{"formula": "Sn on the Si site at the Σ11 (113)[1-10] symmetric tilt grain boundary of fluorite-structured CoSi₂", "case": "1.07 at/nm² of solute", "xc": "PBEsol", "remark": "not checked against measurements", "E_seg at the most stable site vs. the same site type in bulk CoSi₂ (negative if bound) [eV]": -0.88}